Task: estimate the the Bethe-Salpeter equation (on r²SCAN's bands) result for AgOCN (#11).
Answer: lowest singlet exciton binding energy from the Bethe–Salpeter equation 0.941 eV, singlet–triplet energy gap ΔEST 433.6 meV, polarization-maximized oscillator strength of the lowest bright excitonic transition 0.7 per nm³, total oscillator strength of the first bright excitonic transition 0.23 per nm³, energy of the first non-dark singlet exciton relative to the lowest singlet 331 meV and first bright exciton energy above S1 331 meV

Task: estimate the the Bethe-Salpeter equation (on r²SCAN's bands) result for Li3TlF6 (#146) (gap: G0W0).
Answer: lowest singlet exciton binding energy from the Bethe–Salpeter equation 1.462 eV, first bright exciton energy above S1 0.000 meV, energy of the first non-dark singlet exciton relative to the lowest singlet 0.000 meV, total oscillator strength of the first bright excitonic transition 0.25 per nm³, polarization-maximized oscillator strength of the lowest bright excitonic transition 0.4 per nm³ and singlet–triplet energy gap ΔEST 1046.0 meV

Q: What does the Bethe-Salpeter equation (on r²SCAN's bands) give for Cs2Pt (#224)?
A: The lowest singlet exciton binding energy from the Bethe–Salpeter equation is 0.114 eV, the singlet–triplet energy gap ΔEST is 9.1 meV and the energy of the first non-dark singlet exciton relative to the lowest singlet is 114 meV.

Task: estimate the the Bethe-Salpeter equation (on r²SCAN's bands) result for RaBr2 (#225) (gap: G0W0).
Answer: lowest singlet exciton binding energy from the Bethe–Salpeter equation 0.553 eV, first bright exciton energy above S1 0.000 meV, energy of the first non-dark singlet exciton relative to the lowest singlet 0.000 meV, total oscillator strength of the first bright excitonic transition 7.69 per nm³, polarization-maximized oscillator strength of the lowest bright excitonic transition 7.7 per nm³ and singlet–triplet energy gap ΔEST 106.8 meV

Task: estimate the the Bethe-Salpeter equation (on r²SCAN's bands) result for Na4UO5 (#87).
Answer: lowest singlet exciton binding energy from the Bethe–Salpeter equation 2.015 eV, first bright exciton energy above S1 959 meV, energy of the first non-dark singlet exciton relative to the lowest singlet 959 meV, total oscillator strength of the first bright excitonic transition 0.37 per nm³, polarization-maximized oscillator strength of the lowest bright excitonic transition 0.6 per nm³ and singlet–triplet energy gap ΔEST 514.2 meV

Task: estimate the the Bethe-Salpeter equation (on r²SCAN's bands) result for BaCu2O4 (#128).
Answer: lowest singlet exciton binding energy from the Bethe–Salpeter equation 1.603 eV, singlet–triplet energy gap ΔEST 617.7 meV, polarization-maximized oscillator strength of the lowest bright excitonic transition 1.7 per nm³, total oscillator strength of the first bright excitonic transition 0.57 per nm³, energy of the first non-dark singlet exciton relative to the lowest singlet 894 meV and first bright exciton energy above S1 894 meV

Task: estimate the the Bethe-Salpeter equation (on r²SCAN's bands) result for chalcopyrite NaPN2 (I-42d).
Answer: lowest singlet exciton binding energy from the Bethe–Salpeter equation 0.739 eV, first bright exciton energy above S1 0.000 meV, energy of the first non-dark singlet exciton relative to the lowest singlet 0.000 meV, total oscillator strength of the first bright excitonic transition 3.50 per nm³, polarization-maximized oscillator strength of the lowest bright excitonic transition 5.2 per nm³ and singlet–triplet energy gap ΔEST 177.3 meV

Task: estimate the the Bethe-Salpeter equation (on r²SCAN's bands) result for MgGa2Al4SiN8 (#6).
Answer: lowest singlet exciton binding energy from the Bethe–Salpeter equation 0.219 eV

Task: estimate the the Bethe-Salpeter equation (on r²SCAN's bands) result for (B3P4H16)(BF4) (P1).
Answer: lowest singlet exciton binding energy from the Bethe–Salpeter equation 1.616 eV, singlet–triplet energy gap ΔEST 598.8 meV, polarization-maximized oscillator strength of the lowest bright excitonic transition 12.7 per nm³, total oscillator strength of the first bright excitonic transition 4.22 per nm³, energy of the first non-dark singlet exciton relative to the lowest singlet 0.000 meV and first bright exciton energy above S1 0.000 meV

Task: estimate the the Bethe-Salpeter equation (on r²SCAN's bands) result for Be2Ga4Sn2SiO14 (#1).
Answer: lowest singlet exciton binding energy from the Bethe–Salpeter equation 0.317 eV, first bright exciton energy above S1 0.000 meV, energy of the first non-dark singlet exciton relative to the lowest singlet 0.000 meV, total oscillator strength of the first bright excitonic transition 0.15 per nm³ and polarization-maximized oscillator strength of the lowest bright excitonic transition 0.4 per nm³

Task: estimate the the Bethe-Salpeter equation (on r²SCAN's bands) result for Sn(NH3)ICl (#2).
Answer: lowest singlet exciton binding energy from the Bethe–Salpeter equation 0.441 eV, singlet–triplet energy gap ΔEST 496.8 meV and energy of the first non-dark singlet exciton relative to the lowest singlet 134 meV

Task: estimate the the Bethe-Salpeter equation (on r²SCAN's bands) result for Nd2ScInO6 (#157) (gap: G0W0).
Answer: lowest singlet exciton binding energy from the Bethe–Salpeter equation 0.441 eV, first bright exciton energy above S1 56 meV, energy of the first non-dark singlet exciton relative to the lowest singlet 47 meV and singlet–triplet energy gap ΔEST 287.4 meV

Task: estimate the the Bethe-Salpeter equation (on r²SCAN's bands) result for SnTc2O8 (P-3).
Answer: lowest singlet exciton binding energy from the Bethe–Salpeter equation 0.712 eV, first bright exciton energy above S1 44 meV, energy of the first non-dark singlet exciton relative to the lowest singlet 44 meV, total oscillator strength of the first bright excitonic transition 2.43 per nm³, polarization-maximized oscillator strength of the lowest bright excitonic transition 3.6 per nm³ and singlet–triplet energy gap ΔEST 152.8 meV

Task: estimate the the Bethe-Salpeter equation (on r²SCAN's bands) result for Ba2Re2O9 (#62) (gap: G0W0).
Answer: lowest singlet exciton binding energy from the Bethe–Salpeter equation 1.310 eV, first bright exciton energy above S1 304 meV, energy of the first non-dark singlet exciton relative to the lowest singlet 177 meV and singlet–triplet energy gap ΔEST 922.7 meV

Q: What does the Bethe-Salpeter equation (on r²SCAN's bands) give for CsCl3 (#194)?
A: The lowest singlet exciton binding energy from the Bethe–Salpeter equation is 1.839 eV, the singlet–triplet energy gap ΔEST is 562.5 meV, the polarization-maximized oscillator strength of the lowest bright excitonic transition is 40.7 per nm³, the total oscillator strength of the first bright excitonic transition is 13.58 per nm³, the energy of the first non-dark singlet exciton relative to the lowest singlet is 1081 meV and the first bright exciton energy above S1 is 1141 meV.

Q: What does the Bethe-Salpeter equation (on r²SCAN's bands) give for BPH4 (#38)?
A: The lowest singlet exciton binding energy from the Bethe–Salpeter equation is 1.092 eV, the first bright exciton energy above S1 is 0.000 meV, the energy of the first non-dark singlet exciton relative to the lowest singlet is 0.000 meV, the total oscillator strength of the first bright excitonic transition is 11.72 per nm³, the polarization-maximized oscillator strength of the lowest bright excitonic transition is 35.2 per nm³ and the singlet–triplet energy gap ΔEST is 304.5 meV.